DFT results

RbNa5As2 in Immm, (010) surface, 4.5 Å film / GGA-PBEsol / electron affinity χ 2.3 eV
(11-20)-oriented ordered AlAs0.5Sb0.5 surface in #156, 8.3 Å thick film / r²SCAN / electron affinity χ 3.7 eV
SbS2, substitutional Te impurity at the S site (next to 1 Sb) in a sheet, 1/20 substitution / r²SCAN (remark: doubtful) / electron affinity χ 3.4 eV
(001)-oriented clinopyroxene ZnCaGe2O6 surface in #15, 7.9 Å thick film / GGA-PBEsol / electron affinity χ 3.9 eV